{"formula": "TiMoN", "sg": "Imma", "case": "(110) surface, 4.5 Å film", "xc": "PBEsol", "electronic DOS in a window of about ±0.2 eV centered on the Fermi energy [states/eV per atom]": 0.975}
{"formula": "LuLa", "case": "(11-20) surface slab, with a thickness of about 11 Å", "xc": "PBE", "electronic DOS in a window of about ±0.2 eV centered on the Fermi energy [states/eV per atom]": 1.705}
{"formula": "2H-TaS₂", "sg": "P6₃/mmc", "xc": "PBE", "electronic DOS in a window of about ±0.2 eV centered on the Fermi energy [states/eV per atom]": 0.745}
{"formula": "Ti₂HfCN₂(110) surface", "sg": "I4/mmm", "case": "4.4 Å slab", "xc": "revPBE", "electronic DOS in a window of about ±0.2 eV centered on the Fermi energy [states/eV per atom]": 0.458}
{"formula": "PdNiGeSi(010) surface", "sg": "P2₁/m", "case": "3.4 Å slab", "xc": "PBE", "electronic DOS in a window of about ±0.2 eV centered on the Fermi energy [states/eV per atom]": 0.451}
{"formula": "TaW", "sg": "Cmmm", "case": "(100) surface, 9.7 Å film", "xc": "vdW-DF", "electronic DOS in a window of about ±0.2 eV centered on the Fermi energy [states/eV per atom]": 1.252}
{"formula": "NiAgAl₂", "sg": "R3m", "xc": "r2SCAN", "electronic DOS in a window of about ±0.2 eV centered on the Fermi energy [states/eV per atom]": 0.448, "mean carrier speed at the Fermi energy [10⁵ m/s]": 5.625}
{"formula": "Pt2Mo-type MoNi₂(001) surface", "sg": "Immm", "case": "7.6 Å slab", "xc": "PBE", "electronic DOS in a window of about ±0.2 eV centered on the Fermi energy [states/eV per atom]": 1.206}
{"formula": "CoNi(10-10) surface", "sg": "R-3m", "case": "4.9 Å slab", "xc": "AM05", "electronic DOS in a window of about ±0.2 eV centered on the Fermi energy [states/eV per atom]": 1.415, "spin polarization P close to the Fermi level [%]": -77.09, "largest on-site spin moment [μ_B]": 1.846}
{"formula": "Cu₂As(100) surface", "sg": "P4/nmm", "case": "7.5 Å slab", "xc": "PBE", "electronic DOS in a window of about ±0.2 eV centered on the Fermi energy [states/eV per atom]": 0.507}
{"formula": "NaCl-type LuBi(001) surface", "case": "12.3 Å slab", "xc": "LDA", "electronic DOS in a window of about ±0.2 eV centered on the Fermi energy [states/eV per atom]": 0.135}
{"formula": "RuNi₇Si₄(100) surface", "sg": "C2/m", "case": "15.2 Å slab", "xc": "PBEsol", "electronic DOS in a window of about ±0.2 eV centered on the Fermi energy [states/eV per atom]": 0.543}
{"formula": "MoB₄(110) surface", "sg": "Immm", "case": "10.1 Å slab", "xc": "PBEsol", "electronic DOS in a window of about ±0.2 eV centered on the Fermi energy [states/eV per atom]": 0.242}
{"formula": "MgIn2Sb", "sg": "Cm", "case": "(010) surface, 4.1 Å film", "xc": "PBEsol", "electronic DOS in a window of about ±0.2 eV centered on the Fermi energy [states/eV per atom]": 0.506}
{"formula": "VOBr", "sg": "Pmmn", "xc": "PBE+D3(BJ)", "electronic DOS in a window of about ±0.2 eV centered on the Fermi energy [states/eV per atom]": 0.777, "spin polarization P close to the Fermi level [%]": 100, "largest on-site spin moment [μ_B]": 1.882}
{"formula": "Ru₂Cu₃Al₅(100) surface", "sg": "C2/m", "case": "6.1 Å slab", "xc": "PBEsol", "electronic DOS in a window of about ±0.2 eV centered on the Fermi energy [states/eV per atom]": 0.471}